{"compound": "Ru4CoAl5", "space_group": "P4/mmm", "method": "PBEsol", "remark": "without LO-TO splitting", "maximum zone-center phonon frequency (no LO-TO splitting) [cm-1]": 386}
{"compound": "HfTiTaPd", "space_group": "P4mm", "method": "MACE-MPA-0 (machine-learned potential)", "remark": "without LO-TO splitting", "maximum zone-center phonon frequency (no LO-TO splitting) [cm-1]": 204}
{"compound": "CsLuTe2", "space_group": "P63/mmc", "method": "PBEsol", "remark": "without LO-TO splitting", "maximum zone-center phonon frequency (no LO-TO splitting) [cm-1]": 154}
{"compound": "Hf2Zr2S7Se", "space_group": "Cm", "method": "PET-OMAD-S+D3(BJ) (machine-learned potential)", "remark": "without LO-TO splitting", "maximum zone-center phonon frequency (no LO-TO splitting) [cm-1]": 333}
{"compound": "CoAuCuSn3", "space_group": "P-3m1", "method": "PET-OMat-S (machine-learned potential)", "remark": "without LO-TO splitting", "maximum zone-center phonon frequency (no LO-TO splitting) [cm-1]": 223}
{"compound": "CoAg3Cu2", "space_group": "P3m1", "method": "PET-OMat-S (machine-learned potential)", "remark": "without LO-TO splitting", "maximum zone-center phonon frequency (no LO-TO splitting) [cm-1]": 237}
{"compound": "Sr2Ag3In6", "space_group": "P-62m", "method": "PET-MAD-S 1.6 (machine-learned potential)", "remark": "without LO-TO splitting", "maximum zone-center phonon frequency (no LO-TO splitting) [cm-1]": 161}
{"compound": "Cs2TcBr4I2", "space_group": "I4/mmm", "method": "PBEsol", "remark": "without LO-TO splitting", "maximum zone-center phonon frequency (no LO-TO splitting) [cm-1]": 227}
{"compound": "Ir2CoZn", "space_group": "P4mm", "method": "SevenNet-l3i5 (machine-learned potential)", "remark": "without LO-TO splitting", "maximum zone-center phonon frequency (no LO-TO splitting) [cm-1]": 230}
{"compound": "Rb2SrSn2Se4", "space_group": "C2/m", "method": "PBEsol", "remark": "without LO-TO splitting", "maximum zone-center phonon frequency (no LO-TO splitting) [cm-1]": 201}
{"compound": "TiRhZn", "space_group": "P-3m1", "method": "PBEsol", "remark": "without LO-TO splitting", "maximum zone-center phonon frequency (no LO-TO splitting) [cm-1]": 278}
{"compound": "HfNiGe2", "space_group": "P4/nmm", "method": "r2SCAN", "remark": "without LO-TO splitting", "maximum zone-center phonon frequency (no LO-TO splitting) [cm-1]": 266}